{"formula": "amorphous Ga-Zn oxide (Ga:Zn = 2:1)", "case": "O atom (bonded to 2 Ga and 1 Zn at 1.81 to 1.88 Å), defect-free, quenched sample 5", "xc": "r2SCAN with semicore states", "remark": "such values missed their lab check; a learned potential made the glass", "¹⁷O C_Q [MHz]": 4.08}
{"formula": "a-In-Ga-O (cation ratio In:Ga = 1:5)", "case": "O atom (bonded to 1 In and 2 Ga; 3.64 Å from the defect) (the higher in coupling of 2 such) at interstitial H (charge -1; as a hydroxyl; nearest metals Ga at 2.2 Å, In at 2.6 Å, Ga at 2.8 Å, Ga at 2.8 Å and Ga at 3.1 Å)", "xc": "r2SCAN", "remark": "such values missed their lab check; a learned potential made the glass; metals trap two of the electrons, and in HSE06 such forms are almost never as stable as charge +1; includes a lasting rearrangement of the glass", "¹⁷O C_Q [MHz]": 6.54, "EFG asymmetry parameter η": 0.58}
{"formula": "amorphous InGaZnO_x (In/Ga/Zn molar ratio 3/2/1)", "case": "O atom (bonded to 2 Ga and 2 Zn at 1.88 to 2.11 Å), defect-free, melt-quenched sample 4", "xc": "LAK on r2SCAN geometries", "remark": "such values missed their lab check; a learned potential made the glass", "¹⁷O C_Q [MHz]": -2.58}
{"formula": "amorphous InGaZnO_x (In/Ga/Zn molar ratio 1/3/6)", "case": "O atom (neighbours Zn at 2.04 Å (which has 5 O), Zn at 2.07 Å (4 O), In at 2.08 Å (5 O), Zn at 2.15 Å (4 O); 2.41 Å from the defect) at an O vacancy (charge +2; the missing O was bonded to 1 In and 3 Zn; nearest metals Zn at 2.2 Å, Zn at 2.2 Å, Zn at 2.3 Å, In at 2.4 Å and Zn at 3.0 Å)", "xc": "HSE06 on r2SCAN geometries", "remark": "such values missed their lab check; a learned potential made the glass; includes a lasting rearrangement of the glass", "¹⁷O C_Q [MHz]": -2.49, "EFG asymmetry parameter η": 0.44}
{"formula": "a-In-Ga-O (cation ratio In:Ga = 2:1)", "case": "O atom (bonded to 2 In and 2 Ga; 2.94 Å from the defect) at an O vacancy holding one H (charge +1; as H on metal; the missing O was bonded to 2 In and 2 Ga; nearest metals Ga at 1.8 Å, In at 2.2 Å, Ga at 2.3 Å, In at 2.4 Å and Ga at 3.4 Å)", "xc": "LAK on r2SCAN geometries", "remark": "such values missed their lab check; a learned potential made the glass; the structure isn't a minimum in HSE06; the sign means little, as η is near 1", "¹⁷O C_Q [MHz]": 2.32}
{"formula": "a-Ga-Zn-O (cation ratio Ga:Zn = 1:1)", "case": "O atom (bonded to 1 Ga and 3 Zn; 3.10 Å from the defect) at an O vacancy (charge 0; the missing O was bonded to 2 Ga and 1 Zn; nearest metals Ga at 1.5 Å, Ga at 1.6 Å, Zn at 2.3 Å, Zn at 3.3 Å and Ga at 3.6 Å)", "xc": "HSE06 on r2SCAN geometries", "remark": "such values missed their lab check; a learned potential made the glass", "¹⁷O C_Q [MHz]": -2.22}
{"formula": "amorphous In-Ga oxide (In:Ga = 1:1)", "case": "O atom (bonded to 3 In; 3.95 Å from the defect) at interstitial H (charge +1; as a hydroxyl; nearest metals Ga at 2.4 Å, In at 2.6 Å, In at 2.6 Å, In at 2.7 Å and In at 2.9 Å)", "xc": "LAK on r2SCAN geometries", "remark": "such values missed their lab check; a learned potential made the glass", "¹⁷O C_Q [MHz]": 6.38}
{"formula": "amorphous InGaZnO_x (In/Ga/Zn molar ratio 2/3/1)", "case": "O atom (bonded to 2 Ga and 1 Zn; 3.90 Å from the defect) at an O vacancy with one H 2.0 Å away (charge -1; as H on metal; the missing O was bonded to 1 In and 2 Ga; the metals nearest to the vacant site are In at 1.5 Å, Ga at 2.0 Å, Ga at 2.6 Å, Zn at 3.3 Å and Ga at 3.4 Å)", "xc": "LAK on r2SCAN geometries", "remark": "such values missed their lab check; a learned potential made the glass; it may ionize in a larger cell; metals trap two of the electrons, and in HSE06 such forms are almost never as stable as charge +1", "¹⁷O C_Q [MHz]": 5.06}